Simulation summary

SnPb5Si2 [I-4] | DFT-PBEsol | density of states within about 0.2 eV of the Fermi level 0.176 states/eV per atom
TiPdAu [I4mm], biaxially strained by -0.5% in the (110) plane | hybrid DFT (HSE06) | density of states within about 0.2 eV of the Fermi level 0.334 states/eV per atom | mean Fermi velocity 5.280 10⁵ m/s | energy relative to the unstrained cell 0.913 meV/atom | mean in-plane stress, positive in tension -1.870 GPa
Ag2ZnAsS4 [I-42m], lattice fixed to that of Cu2ZnAsS4 | DFT (r2SCAN) | density of states within about 0.2 eV of the Fermi level 0.272 states/eV per atom
ZrMo2N [P4/nmm] | hybrid DFT (HSE06) | density of states within about 0.2 eV of the Fermi level 0.349 states/eV per atom
ScV3Ru4 [P4/mmm] | DFT-PBEsol | density of states within about 0.2 eV of the Fermi level 1.134 states/eV per atom | shear modulus (Hill average) 99.03 GPa | Young's modulus (Hill average) 261.4 GPa | elastic constant C11 373.8 GPa | elastic constant C12 189.8 GPa | elastic constant C13 166.1 GPa
Sn3Pb2Si3 [Amm2], under 3 GPa | r²SCAN+rVV10+SOC | density of states within about 0.2 eV of the Fermi level 0.091 states/eV per atom
BaYPt2 [P4/mmm] | OFR2 | density of states within about 0.2 eV of the Fermi level 0.458 states/eV per atom | mean Fermi velocity 5.807 10⁵ m/s
Mg3Y2Mn [P4/mmm] | PBEsol+SOC | density of states within about 0.2 eV of the Fermi level 0.980 states/eV per atom | largest spin moment on one atom 3.618 μB | largest orbital moment on one atom, in size 0.020 μB
TiFeB2 [Amm2] | WC | density of states within about 0.2 eV of the Fermi level 0.480 states/eV per atom | mean Fermi velocity 2.628 10⁵ m/s | spin polarisation near the Fermi level 20.94 % | largest spin moment on one atom 1.637 μB
Hf3TiPd2 [P4mm] | r²SCAN+rVV10 | density of states within about 0.2 eV of the Fermi level 0.618 states/eV per atom
IrRhHgGa [F-43m] | MS2 | density of states within about 0.2 eV of the Fermi level 0.342 states/eV per atom | mean Fermi velocity 6.561 10⁵ m/s
RhNiSb [P4/nmm] | hybrid DFT (HSE06) | density of states within about 0.2 eV of the Fermi level 0.117 states/eV per atom